Computed values

hybrid DFT (HSE06) run on β-Si3N4, (Mg_Si + Mg_Si) complex, in its lowest form at each charge (remark: the pair may not be bound; the supercell may bias an open shell's anisotropy; not checked against measurements) finished: lowest eigenvalue of the elastic dipole tensor in charge state -3, with the Fermi level at the VBM (positive for lattice expansion) = 25.0 eV, intermediate principal double-force moment of the defect (elastic dipole, positive = expansive), charge -3, Fermi level at the top of the valence band = 34.7 eV, largest principal value of the elastic dipole tensor in charge state -3 with the Fermi level at the VBM (positive for lattice expansion) = 37.7 eV